At the PET-OMat-S (machine-learned potential) level, a (100)-oriented NiPdLaSb2 surface [P4/nmm, no. 129] (6.8 Å thick film) shows a surface energy γ of 0.78 J/m^2.